DFT results

Crystal & Space group & Case & Functional & Remark & Calculated band gap [eV] & experimental value \\
\hline
Ge1 O4 S1 Y2 & Pbcm, orthorhombic & - & HSE06 & - & 3.38 & - \\
RbKLi2O2 & Pcca & - & r²SCAN+rVV10 & - & 3.22 & - \\
Ge1 O4 Sn2 & P2$_{1}$/c, monoclinic & - & HSE06 & - & 2.46 & - \\
Cd2 Hg1 Mg1 Se4 & I$\bar{4}$2m, tetragonal & - & HSE06 & - & 1.61 & - \\
CaGe2O5 & Pbca & - & HSE06 & - & 5.14 & - \\
Bi3 La4 Ni1 S1 & R3m, rhombohedral & - & r²SCAN+rVV10 & - & 0.00 & - \\
C5 Hf2 Mo3 & P6$_{3}$/mmc, hexagonal & - & r²SCAN & - & 0.00 & - \\
B3 C3 Lu1 & P$\bar{6}$2m, hexagonal & - & r²SCAN & - & 0.30 & - \\
F24 P8 Pt1 Ru1 & P$\bar{4}$2m, tetragonal & - & HSE06+D3 & - & 3.09 & - \\
Cu1 Ge1 Sb1 Te1 & R3m, rhombohedral & - & r²SCAN+rVV10 & - & 0.00 & - \\
Ag8 As1 At1 In8 S7 Te7 & P1, triclinic & non-spin-polarized & HSEsol & - & 0.89 & - \\
Fe1 Ni1 Sn1 & F$\bar{4}$3m, cubic & - & r²SCAN & - & 0.00 & - \\
Dy31SbO48 & R3 & - & HSE06 & 4f levels left out & 3.86 & - \\
In2 Li2 Se3 Te1 & Pm, monoclinic & - & HSE06 with spin-orbit coupling & - & 0.51 & - \\
As2 Rh1 & P2$_{1}$/c, monoclinic & - & r²SCAN & - & 0.42 & optical gap 1.15 eV (powder, 298 K, diffuse reflectance) \\
Cu4 La3 Si4 & Immm, orthorhombic & - & r²SCAN & - & 0.00 & - \\
CsLiCu2S4 & I-42m & - & r²SCAN+rVV10 & - & 1.50 & - \\
Ge1 P1 Rh1 & P2$_{1}$/c, monoclinic & - & r²SCAN & - & 0.00 & - \\
Ca2SiO4 & R-3 & - & HSE06 & - & 5.60 & - \\
C1 Dy1 F1 N2 & Cmcm, orthorhombic & - & r²SCAN & 4f levels left out & 3.31 & - \\
Be4PoSe3 & P3m1 & - & HSE06 & - & 1.75 & - \\
HfSn3O8 & Cmmm & - & r²SCAN & - & 2.64 & - \\
Hf2 N3 Y1 & P$\bar{3}$m1, trigonal & - & r²SCAN & - & 0.00 & - \\
C3 F2 O3 Os1 & P3$_{1}$, trigonal & start: r²SCAN & GW (G₀W₀@r²SCAN) & - & 7.13 & - \\
Au1 Cl4 H1 K6 O12 Pt2 S4 & P1, triclinic & - & r²SCAN & - & 2.89 & - \\
C2 O6 Pb1 & I$\bar{4}$2d, tetragonal & - & r²SCAN & - & 1.44 & - \\
Gd2 O2 Se3 V2 & P3m1, trigonal & - & HSE06 & - & 2.56 & - \\
Dy2 Na1 O4 Rb1 & P6$_{3}$/mmc, hexagonal & - & PBEsol & 4f levels left out & 3.84 & - \\
Ag1 F2 Tl1 & Pnma, orthorhombic & - & r²SCAN & - & 2.30 & - \\
TlPo2 & Pnnm & - & r²SCAN+rVV10 & - & 0.00 & - \\
F29 Sb10 & Cm, monoclinic & - & HSE06 & - & 3.28 & - \\
Al1 I5 Nb1 Se2 & C2/m, monoclinic & - & HSE06 & - & 1.93 & - \\